DFT results

| Compound | Case | Theory | Remark | Thermochemical reaction threshold ΔE(0 K) [eV] |
|---|---|---|---|---|
| gas-phase dissociative ionization e⁻ + InCl(NEt2) → In(NEt2) + Cl⁺ + 2 e⁻ | - | PBE0-D3(BJ)//ωB97X-D3(BJ) | not checked against measurements | 15.50 |
| dissociative electron attachment to gas-phase RuClBr3 yielding Cl⁻ and RuBr3 | - | B2GP-PLYP-D3(BJ)//ωB97X-D3(BJ) | not checked against measurements | -0.69 |
| gas-phase DI channel e⁻ + TaOCl3 → 2e⁻ + TaCl3⁺ + O | - | r2SCAN-D4//ωB97X-D3(BJ) | not checked against measurements | 15.74 |
| gas-phase ion-pair formation e⁻ + CF3C≡CH → CF3CC⁺ (rearranged) + H⁻ + e⁻ | parent molecule: 3,3,3-trifluoropropyne | PBE0-D3(BJ)//ωB97X-D3(BJ) | not checked against measurements | 15.09 |
| gas-phase dissociative ionization e⁻ + Ti(NH2)(NMe2) → Ti(NH2) + NMe2⁺ + 2 e⁻ | - | r2SCAN-D4//ωB97X-D3(BJ) | not checked against measurements; a structure keeps a stray imaginary mode; a ground state's spin is unsure; the ion is taken intact, though it has a lower isomer | 12.10 |
| gas-phase dissociative ionization e⁻ + nPrCHO → nPr⁺ (rearranged) + HCO + 2 e⁻ | parent molecule: butanal | r2SCAN-D4//ωB97X-D3(BJ) | - | 10.52 |
| the gas-phase ion-pair formation e⁻ + SFCl → SCl⁺ + F⁻ + e⁻ | - | B2GP-PLYP-D3(BJ)//ωB97X-D3(BJ) | not checked against measurements | 9.57 |
| dissociative electron attachment to gas-phase IrH2Cl yielding IrHCl⁻ + H | - | CCSD(T)//ωB97X-D3(BJ) | not checked against measurements; includes a large, rough spin-orbit shift | 0.44 |
| gas-phase EI fragmentation pathway GaCl2I + e⁻ → GaCl2 + I⁺ + 2e⁻ | - | PBE0-D3(BJ)//ωB97X-D3(BJ) | not checked against measurements | 13.26 |
| H2O⁺ + SbCl3 + 2e⁻ fragmentation channel of gas-phase SbCl3(OH2) under electron impact | - | B2GP-PLYP-D3(BJ)//ωB97X-D3(BJ) | not checked against measurements | 12.77 |
| gas-phase dissociative electron attachment e⁻ + chd → C6H7 (SMILES [CH]1C=CC=CC1) + H⁻ | parent molecule: 1,3-cyclohexadiene | B2GP-PLYP-D3(BJ)//ωB97X-D3(BJ) | not checked against measurements; spin-contaminated | 2.66 |
| the gas-phase dissociative ionization e⁻ + Al(OiPr)2 → Al(OiPr) + OiPr⁺ (rearranged) + 2 e⁻ | - | B2GP-PLYP-D3(BJ)//ωB97X-D3(BJ) | not checked against measurements | 8.45 |
| the gas-phase dissociative electron attachment e⁻ + GaI2 → GaI + I⁻ | - | r2SCAN-D4//ωB97X-D3(BJ) | not checked against measurements | -1.72 |
| the gas-phase dissociative ionization e⁻ + InMeEt → InMe + C2H5⁺ + 2 e⁻ | - | B2GP-PLYP-D3(BJ)//ωB97X-D3(BJ) | not checked against measurements | 8.91 |
| gas-phase dissociative electron attachment e⁻ + Ta(NMe2) → Ta + NMe2⁻ | - | r2SCAN-D4//ωB97X-D3(BJ) | not checked against measurements; an atom's spin-orbit lowering may be too small | 3.30 |
| gas-phase dissociative electron attachment e⁻ + AlMe(nPr) → AlMe + nPr⁻ | - | r2SCAN-D4//ωB97X-D3(BJ) | not checked against measurements | 1.96 |